Crystal  Space group  System  Functional  Remark  Result
BiO₂W  P2/c  -  DFT-r2SCAN  the magnetic order is undecided  net moment 0.0 μB per atom
Bi₂MnNiO₆  C2/c  -  r2SCAN+U+rVV10  -  volume 12 Å³ per atom
Ba₅O₁₁Ru₂  C2/c  -  DFT-HSE06  -  computed least direct gap 2.71 eV; computed band gap with spin-orbit coupling 2.70 eV
Ni3Ge2O5(OH)4  P31m  (10-13) surface  r2SCAN+U+rVV10  may be polar  surface energy 1.0 J/m²